When a Zn atom (bonded to 5 O; 3.87 Å from the defect) at interstitial H (charge -1; as a hydroxyl; nearest metals Zn at 2.2 Å, Zn at 2.3 Å, In at 2.5 Å, In at 2.6 Å and In at 2.7 Å) in amorphous InGaZnO$_{4}$ quenched at 270 K/ps is calculated with r2SCAN (remark: not checked against measurements; a learned potential made the glass; metals trap two of the electrons, and in HSE06 such forms are almost never as stable as charge +1; includes a lasting rearrangement of the glass; without the cell's charged background, about 0.2 eV higher per unit of positive charge; with the core hole its sign may differ), the Zn 1s binding energy shift without final-state effects, relative to the Zn average in the defect-free film is 0.14 eV and the initial-state Zn 1s core-level binding energy shift relative to the same atom in the defect-free structure is 0.12 eV.